DFT results

GGA-PBEsol run on BiNaTe2O8 in C2 finished: V/N = 13.4 Å³ per atom
PBE, from the optical spectrum run on Al2GaPt2 in P-3m1, wavelength: 633, thickness: 10 finished: free-carrier plasma energy = 5.37 eV
r²SCAN run on KBrO3 in R3m finished: maximum phonon frequency ω_max at the Gamma point (no NAC) = 800 1/cm, Raman shift of the strongest line from 700 to 1400 cm⁻¹ = 800 1/cm, Raman scattering efficiency of the strongest peak in the 700–1400 cm⁻¹ range = 418.7 10⁻⁹ per cm and steradian, Raman efficiency summed over all non-longitudinal modes between 700 and 1400 cm⁻¹ = 713.0 10⁻⁹ per cm and steradian, area of the most intense Raman band in the 700–1400 cm⁻¹ range as a percentage of the full-spectrum area = 48 %
r²SCAN run on BaRh2 in Fd-3m finished: photon-energy span of the hyperbolic band = 0.00 eV, C* (CIE L*C*h) = 15, L* value = 80, a* value = -2, b* (yellowness/blueness) = 14, minimum plasma energy over polarizations = 3.97 eV